Calculated properties

* aqueous-phase reaction of HF, aided by H3O⁺, with the silicon nitride model compound Si(NH2)3-NHSi(NH2)3 to break the Si–N bond, associative mechanism, 3 additional explicit waters, preformed etchant complex at 1 mol/L: r2SCAN-D4/SMD//B3LYP-D4 (remark: this method missed its lab check; in ωB97M-V/SMD it lies below a neighboring minimum, so is no barrier from that side) Gibbs energy of the sixth transition state relative to the separated reactants (H transfer, 25 °C) -141.7 kJ/mol
* the aqueous cleavage of the Si-N bond of Si(OH)-NH at a corner of the cage Si4(NH)6, whose other corners bear H (a cluster model of silicon nitride) by water (helped by H3PO4), 3 further explicit waters, etchant at 1 mol/L, associative path: r2SCAN-D4/SMD//B3LYP-D4 (remark: this method missed its lab check; in ωB97M-V/SMD it lies below a neighboring minimum, so is no barrier from that side) Gibbs energy of the sixth transition state relative to the separated reactants (Si-N breaks, 25 °C) -22.6 kJ/mol
* Si–N bond cleavage by aqueous NH2O⁻ in the silicon nitride cluster model SiF3-N(SiH3)2, plus 3 explicit H2O, etchant conc. 1 M, proceeding associatively: ωB97M-V/SMD//B3LYP-D4 (remark: this method missed its lab check; in ωB97M-V/SMD it lies below a neighboring minimum, so is no barrier from that side) Gibbs energy of the sixth transition state relative to the separated reactants (Si-N breaks, 25 °C) -71.5 kJ/mol
* Si–N bond cleavage by aqueous NH2O⁻ in the silicon nitride cluster model SiF3-NHSiH3, plus 3 explicit H2O, etchant conc. 1 M, proceeding associatively: PBE0-D3(BJ)/SMD//B3LYP-D4 (remark: this method missed its lab check; no saddle was found, so a constrained structure stands in for it) Gibbs energy of the sixth transition state relative to the separated reactants (Si-N breaks, 25 °C) -58.9 kJ/mol
* the aqueous cleavage of the Si-N bond of Si(NHSiH3)2F-NHSiH3 (a cluster model of silicon nitride) by water (helped by H2SO4), 3 further explicit waters, etchant at 1 mol/L, its parts already together, associative path: ωB97M-V/SMD//B3LYP-D4 (remark: this method missed its lab check) Gibbs energy of the sixth transition state relative to the separated reactants (Si-N breaks, 25 °C) 14.7 kJ/mol, Gibbs energy of the product complex relative to the separated reactants (25 °C) -42.1 kJ/mol